At the MS0 level, the (100) face of CaRh₂GeP (space group I4mm) (10.1-Å-thick slab) shows a density of states within about 0.2 eV of the Fermi level of 0.487 states/eV per atom.
At the r²SCAN level, the (110) face of CsCl-type TiRu (6.5-Å-thick slab) shows a density of states within about 0.2 eV of the Fermi level of 0.657 states/eV per atom.
According to r²SCAN, the (100) face of BaNi₃P₂ (space group C2/m) (19.8-Å-thick slab) has a density of states within about 0.2 eV of the Fermi level of 0.696 states/eV per atom.
According to HSE, the (010) surface of Ti4Mo (space group P21/m) (6.5 Å film) has a density of states within about 0.2 eV of the Fermi level of 1.116 states/eV per atom.
According to HISS, the (110) face of TaMo₂ (space group P4/mmm) (4.5-Å-thick slab) has a density of states within about 0.2 eV of the Fermi level of 0.843 states/eV per atom.
According to r2SCAN+SOC, the (001) face of Hf₃TiIn (space group Cmcm) (8.7-Å-thick slab) has a density of states within about 0.2 eV of the Fermi level of 1.062 states/eV per atom.
According to HSE12s, the (001) face of Ag₃Sn₄ (space group C2/m) (5.5-Å-thick slab) has a density of states within about 0.2 eV of the Fermi level of 0.468 states/eV per atom.
At the vdW-DF-cx level, a (101) surface slab of Ag₂Cu₃ (ca. 8 Å thick, outermost silver exchanged for indium) (remark: doubtful) shows a density of states within about 0.2 eV of the Fermi level of 0.292 states/eV per atom.
According to r2SCAN+rVV10, the (010) surface of WVO4 (space group Pmn21) (9.4 Å film) has a density of states within about 0.2 eV of the Fermi level of 0.398 states/eV per atom, a spin polarisation near the Fermi level of 78.89 % and a largest spin moment on one atom of 1.800 μB.
At the HLE17 level, the (100) surface of HfTaC2 (space group P4/nmm) (9.6 Å film) shows a density of states within about 0.2 eV of the Fermi level of 0.358 states/eV per atom.
According to HISS+SOC, VMo (space group Pm-3m) has a density of states within about 0.2 eV of the Fermi level of 0.584 states/eV per atom and a mean Fermi velocity of 7.508 10⁵ m/s.
At the r²SCAN level, a (001) surface slab of ScTi₃ (thickness ≈ 9 Å, indexed as {0001} in the underlying hexagonal cell, Y substituted for the outermost Sc) shows a density of states within about 0.2 eV of the Fermi level of 1.244 states/eV per atom.
According to HSE, a (100) surface slab of LaAuGaAl₂ (thickness ≈ 9 Å, indexed as {100} in the underlying tetragonal cell) has a density of states within about 0.2 eV of the Fermi level of 0.431 states/eV per atom.
According to r2SCAN+SOC, the (100) face of SrPtZn (space group P4/nmm) (4.3-Å-thick slab) has a density of states within about 0.2 eV of the Fermi level of 0.303 states/eV per atom.
At the GGA-PBEsol level, the (001) face of CaPd₄P₂ (space group P4₂/mnm) (5.5-Å-thick slab) (remark: doubtful) shows a density of states within about 0.2 eV of the Fermi level of 0.747 states/eV per atom.
At the N12 level, Ba₂Ag (space group I4/mmm) shows a density of states within about 0.2 eV of the Fermi level of 1.118 states/eV per atom and a mean Fermi velocity of 3.516 10⁵ m/s.
At the DFT-LDA level, a (111) surface slab of Cu₃Sn (ca. 9 Å thick, outermost tin exchanged for indium) shows a density of states within about 0.2 eV of the Fermi level of 0.368 states/eV per atom.
At the HSE level, Hf₂NiZnN (space group P4/nmm) shows a density of states within about 0.2 eV of the Fermi level of 0.330 states/eV per atom.
According to HSE, the (100) face of Ti₂NbAl₅ (space group I4/mmm) (7.8-Å-thick slab) has a density of states within about 0.2 eV of the Fermi level of 0.442 states/eV per atom.
According to HSE, the (001) face of Rh₄InSn₆ (space group I-42m) (9.7-Å-thick slab) (remark: doubtful) has a density of states within about 0.2 eV of the Fermi level of 0.381 states/eV per atom.
According to HSE, the (110) face of Ru₂PtNiAl₄ (space group P4/mmm) (6.4-Å-thick slab) has a density of states within about 0.2 eV of the Fermi level of 0.320 states/eV per atom.
At the HSE level, the (100) face of MgPtIn (space group I4mm) (15.6-Å-thick slab) shows a density of states within about 0.2 eV of the Fermi level of 0.209 states/eV per atom.
According to rVV10, the (0001) face of Fe₃Si (space group P6₃/mmc) (8.1-Å-thick slab) has a density of states within about 0.2 eV of the Fermi level of 0.990 states/eV per atom, a spin polarisation near the Fermi level of -16.37 %, a largest spin moment on one atom of 2.151 μB, a magnetocrystalline anisotropy (positive for an easy axis) of 0.159 meV/atom, a magnetocrystalline anisotropy per area of the film (positive for an easy axis) of 1.879 mJ/m² and an orbital moment of the most magnetic element of 0.051 μB.
At the r²SCAN level, a (100) film of SrMgAg (about 8 Å thick (on the ordered crystal's own axes), with Cu for the outermost Ag) (remark: doubtful) shows a density of states within about 0.2 eV of the Fermi level of 0.556 states/eV per atom.